crystal  symmetry  system  functional  remark  oxygen vacancy donor level below the conduction band minimum [eV]  energy separation between the deepest defect level and the nearest band edge [eV]
orthorhombic Zr2SrBaO6  Pmn21  vacancy on the O sublattice  r2SCAN, against HSE06's band edges  -  0.64  1.45
La5Nd3O12  I212121  O vacancy  r2SCAN, against HSE06's band edges  4f levels left out  0.78  1.90
orthorhombic ScNdCaO4  Pnma  vacancy on the O sublattice  r2SCAN, against HSE06's band edges  4f levels left out  0.59  1.54
orthorhombic Y2CaO4  Pnma  vacancy on the O sublattice  r2SCAN, against HSE06's band edges  -  1.13  1.83